Calculated properties

| Crystal | Space group | System | Method | Remark | Result |
|---|---|---|---|---|---|
| bare GaAs(110) | - | band of the Ga-N stretch of N bonded to two C and Ga (mixed with the skeletal bend at N bonded to two C and Ga; the higher in wavenumber of 2 such; one mode per cell) at the reacting site after the step SiMe3(NMe2) → SiMe3* + NMe2*, supercell cross-section 1.4 nm² | DFT-PBEsol | the product may have lower forms | mean length of the stretching bonds 1.869 Å |
| Al | Fm-3m | adsorbed atomic F on the (111) surface, unreconstructed, with the B step (close-packed, with a triangular microfacet), on the vicinal (332) surface with terraces 13.1 Å wide, one F per 8.5 Å of step | r²SCAN+rVV10 on rescaled PBEsol geometries | this method missed its lab check | binding energy to the step (from its best terrace site to its best step site, positive if it gathers at steps) 0.41 eV; change in the step energy per length (on moving the F from the terrace to the step) -49 meV/Å; log10 of the ratio of its best step site's occupancy to its best terrace site's (dilute Boltzmann estimate at 25 °C) 7.0; log10 of the ratio of its best step site's occupancy to its best terrace site's (dilute Boltzmann estimate at 200 °C) 4.4; log10 of the ratio of its best step site's occupancy to its best terrace site's (dilute Boltzmann estimate at 400 °C) 3.1 |
| a shorted capacitor of polar (Pca21) Hf0.5Zr0.5O2 (001) between Mo(110) electrodes | - | 8 cation planes thick, ordered alloy, bcc Mo strained to fit the film, abrupt single-domain model, polarization counted from cubic fluorite, with Hf in place of all the outermost cations at its top interface, polarized toward the top interface, at the interface that the polarization points toward | r²SCAN+rVV10 | not checked against measurements | distance from the film's outermost cations to the electrode's first plane 2.56 Å; buckling of the electrode's first plane 0.37 Å; Bader charge of the nearer half of the electrode 0.24 e/nm²; mean Bader charge of the film's outermost O -1.26 e; greatest height of the film's O beyond its outermost cations 1.10 Å |
| a-InGaZnO (In:Ga:Zn = 1:1:4) | - | O atom (bonded to 1 In and 3 Zn; 3.97 Å from the defect) at interstitial H (charge -1; as a hydroxyl; nearest metals Zn at 2.5 Å, Zn at 2.5 Å, Zn at 2.5 Å, Zn at 2.8 Å and Ga at 3.2 Å) | DFT-r2SCAN | not checked against measurements; a learned potential made the glass; it may ionize in a larger cell; metals trap two of the electrons, and in HSE06 such forms are almost never as stable as charge +1; without the cell's charged background, about 0.2 eV higher per unit of positive charge; with the core hole its sign may differ | initial-state O 1s binding-energy shift (relative to its element's mean in the defect-free film) 0.37 eV; initial-state O 1s binding-energy shift (relative to the same atom without the defect) 0.32 eV |
| hydroxylated hexagonal La2O3(0001), with 10.0 OH per nm² | - | etch step *La + *OH + HCl(g) → *La-Cl + H2O(g) (HCl turning OH into H2O), supercell cross-section 1.20 nm² | HSE06-D3(BJ)//r²SCAN+rVV10 | not checked against measurements; a higher saddle may lie on the way; includes a rearrangement after desorption; no saddle was found; the surface has many forms, and lower ones may exist; the surface is metastable, as it has a lower form | overall barrier (largest rise from any state to a later one, desorption included) 0.28 eV |
| gas-phase protolysis Ru(dmpd)2 + HI → Ru(dmpd)I + Hdmpd | - | Hdmpd: 2,4-dimethyl-1,3-pentadiene, dmpd: 2,4-dimethylpentadienyl | transition-state theory with Eckart tunneling on PW6B95-D3(BJ)//ωB97X-D3(BJ) | the same calculation in ωB97M-V missed its lab check on rates | log10 of the rate constant in cm³ molecule⁻¹ s⁻¹ (100 °C, high-pressure limit) -14.6; log10 of the rate constant in cm³ molecule⁻¹ s⁻¹ (200 °C, high-pressure limit) -14.4; log10 of the rate constant in cm³ molecule⁻¹ s⁻¹ (300 °C, high-pressure limit) -14.3; log10 of the rate constant in cm³ molecule⁻¹ s⁻¹ (400 °C, high-pressure limit) -14.3 |
| ordered Hf0.5Zr0.5O2 | Pc | Sc substituting for Hf (Sc_{Hf}), polar orthorhombic phase, Hf and Zr in alternate (001) planes, charge +1, spin 1, about C1 symmetry, nucleus: Zr with 7 O at 2.10 to 2.24 Å, 2.16 Å from the atom with the most spin | PBEsol on HSE06 geometries | a lower, rearranged state exists; the isotropic part lacks core polarization | axial ⁹¹Zr hyperfine coupling b (A∥ = a + 2b) 0.22 MHz |
| diffusion of Mg along the Σ11 (113)[1-10] symmetric tilt GB in fcc Rh | - | - | DFT-PBEsol | the same calculation in r2SCAN missed its lab check | energy of the substitutional Mg above the most stable state of Mg there 0.00 eV; energy of the pair of substitutional Mg and a vacancy on Rh sites above the most stable state of Mg there 1.23 eV |
| monoclinic ZrO2 | - | Se substituting for O (Se_{O}), charge -1, spin 1/2, on the O site with 3 Zr at a mean 2.09 Å, about C1 symmetry, nucleus: Zr with 6 O at 2.14 to 2.27 Å and 1 Se at 2.49 Å, with the most spin | DFT-HSE06 | hardly checked against measurements for such a metal; much of the isotropic part may be the PAW potential's error; the isotropic part is numerically unsure by about 3 MHz; the orbital term is left out, and may be large; the isotropic part lacks core polarization | isotropic ⁹¹Zr hyperfine coupling a 58.3 MHz |
| GaN (gallium nitride) | - | Li-Mn pair (Li_{i}–Mn_{Ga}), ground-state configuration in each charge state | DFT-HSE06 | the pair may not be bound; not checked against measurements | relaxation volume (charge +2, Fermi level at the valence band top) 5.4 Å³; relaxation volume (charge +2, Fermi level at the conduction band bottom) 17.6 Å³; slope of the formation energy with tensile biaxial strain in the (001) plane (charge +2, Fermi level at the valence band top) -184 meV/%; slope of the formation energy with tensile strain under uniaxial stress along [100] (charge +2, Fermi level at the valence band top, minimum over orientations) -78 meV/%; slope of the formation energy with tensile strain under uniaxial stress along [100] (charge +2, Fermi level at the valence band top, maximum over orientations) -32 meV/% |
| silicon dangling bond with O_2Ge back-bonds near the interface of a SiO2 layer on Ge(001) | - | distance from interface 2 into the amorphous SiO2: 1.1 Å | DFT-HSE06 | one site in one model; this method missed its lab check | isotropic Si-29 hyperfine coupling of the atom with the most spin (charge state 0) -724.0 MHz |
| amorphous In-Zn oxide (In:Zn = 2:1) | - | In atom (with a share of the trapped electrons; neighbours O at 2.12, 2.12 and 2.18 Å; nearest metal In at 2.85 Å; 3.11 Å from the defect) at interstitial H (charge -1; as a hydroxyl; nearest metals Zn at 2.4 Å, In at 2.5 Å, Zn at 2.6 Å, In at 2.8 Å and In at 3.1 Å) | HSE06 ΔSCF on r²SCAN geometries | not checked against measurements; a learned potential made the glass; metals trap two of the electrons, and in HSE06 such forms are almost never as stable as charge +1; includes a lasting rearrangement of the glass; without the cell's charged background, about 0.2 eV higher per unit of positive charge | core-level In 3d binding-energy shift (relative to its element's mean in the defect-free film) -0.01 eV |
| Sb-site-doped GaSb (F-43m) with 5.5×10²⁰ Si atoms per cm³ (3.12% of that sublattice) | - | periodic dopant array, charge state q = 0, cell fixed to the undoped r2SCAN+rVV10 lattice, no SOC | TASK on r²SCAN geometries | not checked against measurements | band velocity relative to the undoped band's (corrected for the array's band folding, at the Fermi surface) 0.99; spectral weight kept by the unfolded band (at the Fermi surface) 99 %; share of the band on Si (at the Fermi surface) 1.4 %; share of the band on the replaced atom before doping (at the Fermi surface) 2.4 % |
| Nb2O5 model cluster NbO(OH)2-ONbO(OH)2 at the first transition state of its niobium–oxygen bond cleavage by HCl in aqueous medium | - | 3 further explicit waters, etchant at 1 mol/L, its parts already together, a path on which the metal first binds the new group; at this point: Nb-Cl forms | B3LYP-D4/C-PCM | - | magnitude of the imaginary frequency 49 cm-1 |
| (010) YF3 surface | - | reaction YBr3* → Y vacancy + YBr3(g) at a top Y atom (originally bonded to 8 F), 1.66 nm^2 surface supercell | RPBE//r²SCAN+rVV10 | not checked against measurements | desorption energy of the etch product 2.57 eV |
| Si | - | B-Al pair (B_{Si}–Al_{Si}), net spin moment: 0 μB for charge 0, 1 μB for charge -1 | HISS | such values missed their lab check | vertical emission energy if radiative (electron capture at charge 0) 0.70 eV; vertical photoionization energy (hole release from charge 0) 0.72 eV |
| gaseous Mo(NH3) | - | name: amminemolybdenum | ωB97M-V//ωB97X-D3(BJ) | a ground state's spin is unsure | change in the anion's energy on relaxing from the neutral's geometry (the anion is in loosely held pieces) -0.26 eV |
| amorphous ternary oxide containing gallium and zinc in a mole ratio of 1 to 2 | - | O atom (bonded to 1 Ga and 3 Zn; 3.43 Å from the defect) at an O vacancy holding one H (charge +1; as H on metal; the missing O was bonded to 1 Ga and 2 Zn; nearest metals Ga at 1.7 Å, Zn at 1.9 Å, Zn at 3.3 Å, Zn at 3.3 Å and Ga at 3.3 Å) | HSE06 on r²SCAN geometries | such values missed their lab check; a learned potential made the glass | quadrupole coupling C_Q of ¹⁷O -2.29 MHz |
| gas-phase oxidative addition Ru(C2H5)Cp(CO) + HF → RuH(C2H5)CpF(CO) | - | - | PBE0-D3(BJ)//ωB97X-D3(BJ) | the same calculation in ωB97M-V missed its lab check on activation energies; part of the path wasn't followed, so the barrier may be higher | activation enthalpy at 298 K (from separated reactants, singlet path) 84.4 kJ/mol |
| third intermediate in the aqueous cleavage of the Si-Si bond of SiHF-Si on an edge of a ten-atom cage cut from silicon and capped with H, as on a (100) face (a cluster model of silicon) by F⁻ with NH4⁺ | - | 3 further explicit waters, etchant at 1 mol/L, its parts already together, associative path; at this point: with the bond broken and a new group on the center | ωB97M-V/SMD//B3LYP-D4 | - | intrinsic atomic orbital charge on the central Si 1.32 e; intrinsic atomic orbital charge on the leaving Si -0.43 e; Si-O Wiberg bond order (new bond) 0.34 |
| amorphous InGaZnO4 slab bearing 6.9 OH per square nanometer of surface | - | band of the bend of NH bonded to C and Si (the lower in wavenumber of 2 such; one mode per cell) at the reacting site before the step O-SiH2(NHtBu)* + H2O → O-SiH2(OH)* + tBuNH2 (earlier: SiH2(NHtBu)2 binds at O-H and loses NHtBu as tBuNH2), supercell cross-section 1.2 nm² | rev-vdW-DF2 | not checked against measurements; one small patch, and a learned potential made the glass | infrared intensity (per cell, field normal to the surface) 0.8 km/mol |
| zinc-blende AlN doped with 12.5% Mg on the cation sublattice and compensated by 4.17% vacancies on the N sublattice | - | zero external stress, random alloy modelled by one Al42Mg6N46 SQS | r²SCAN+rVV10 | - | effective coordination number of Al 3.9; mean bond length of Al 1.888 Å; effective coordination number of Mg 3.3; mean bond length of Mg 2.000 Å; effective coordination number of N 3.9; mean bond length of N 1.897 Å |
| CH3NH2(ads) → CH3NH(ads) + H(ads) on RuAl(110) with mixed Al/Ru termination | - | - | rev-vdW-DF2 | this method missed its lab check | activation barrier from the adsorbed reactant 1.09 eV; energy of the transition state relative to the gas-phase reactant -0.15 eV |
| clean Ru(10-10) surface after uptake of 2.2 H atoms/nm² | - | reaction 1/2 H2(g) → H(surface), 0.92 nm^2 surface supercell | r²SCAN+rVV10 | this method missed its lab check; its electronic state is in doubt; r2SCAN+rVV10's magnetism here may be an artefact | mean reaction energy (from zero up to this coverage) -0.63 eV; mean reaction energy (from 1.1 per nm² up to this coverage) -0.64 eV |
| gas-phase oxidative addition Rh(EtCp) + SiHCl3 → RhH(SiCl3)(EtCp) | - | - | ωB97M-V//ωB97X-D3(BJ) | this method missed its lab check on transition metals' reaction enthalpies; an atom bridges the metal and another atom in the product | reaction enthalpy at 298 K -213.7 kJ/mol; Gibbs energy of reaction at 100 °C and 1 bar -140.2 kJ/mol; Gibbs energy of reaction at 200 °C and 1 bar -119.7 kJ/mol; Gibbs energy of reaction at 300 °C and 1 bar -99.2 kJ/mol; Gibbs energy of reaction at 400 °C and 1 bar -78.8 kJ/mol |
| SiHCl3* dissociation into SiHCl2* and Cl* on the Si-terminated (112) surface of tetragonal MoSi2 with 14.5 preadsorbed F atoms per nm² | - | cell cross-section 1.24 nm^2 | harmonic transition-state theory on r²SCAN+rVV10//rev-vdW-DF2 | the same calculation in rev-vdW-DF2 missed its lab check on clean surfaces' barriers; the surface itself rearranges; the layer has a lower arrangement that the search missed; the layer rearranges into a higher form than its reference, and a lower one may exist; may include a further rebuilding of the surface | log10 of the forward rate constant in s⁻¹ (200 °C) -24.1; log10 of the forward rate constant in s⁻¹ (300 °C) -17.8; log10 of the forward rate constant in s⁻¹ (400 °C) -13.4 |
| an N vacancy with added H near the interface of Al2O3 on GaN(0001) | - | 1.5 Å into the GaN from interface 1, the Ga face, (0001), of GaN against Al2O3 | TASK | one site in one model; includes a wider rearrangement of the stack; its depth differs with its charge; the same calculation in HSE06 missed its lab check | transition level above valence band of GaN (0/-2) 3.07 eV |
| HfO2 | Pca21 | Ti on Hf's site next to interstitial H, charge +2, spin 1/2, about C1 symmetry, nucleus: O with 3 Hf at 2.06 to 2.17 Å, 2.77 Å from the atom with the most spin | DD-PBE0 on HSE06 geometries | the electron may be partly the host's own | isotropic ¹⁷O hyperfine coupling a -3.75 MHz; axial ¹⁷O hyperfine coupling b (A∥ = a + 2b) -4.43 MHz; quadrupole coupling eQVzz/h of ¹⁷O 1.07 MHz; net spin on the atom (in its Voronoi cell) 0.024 electrons |
| O vacancy in amorphous In2O3 (in cells of 150 atoms) | - | 16 sampled electron trap sites, EF at the CBM | DFT-HSE06 | a learned potential made the glass; not checked against measurements | share of sites whose stable charge is +2 100 % |
| gaseous Nb(OH)2F3 | - | - | ωB97X-D3(BJ) | - | dipole moment 2.95 D |
| hydroxylated (0001) surface of α-Al2O3 with a bridging OH density of 15.3 nm⁻² | - | C atom (in CH3In; bonded to 3 H and In) of the adsorbed product of the step O-H* + O-InMe2* → (O)2InMe* + CH4 (earlier: InMe3 binds at O-H and loses Me as CH4), at a coverage of 0.73/nm² | r²SCAN ΔSCF on r²SCAN+rVV10 geometries | not checked against measurements; the product may have lower forms | core-level C 1s binding-energy shift (relative to C bonded to 3 H and In in gaseous InMe3) -0.79 eV; initial-state part of the C 1s shift (relative to C bonded to 3 H and In in gaseous InMe3) -0.05 eV; final-state (screening) part of the C 1s shift (relative to C bonded to 3 H and In in gaseous InMe3) -0.74 eV |
| hexagonal MoC (molybdenum carbide) | P-6m2 | vacancy-mediated Ir diffusion, substitutional on the C site, paired with V_C | optB86b-vdW on r²SCAN geometries | not checked against measurements; may not be converged with the cell's size; the host rearranges differently round the pair and the lone vacancy | solute-vacancy binding energy (positive if they attract) 1.25 eV |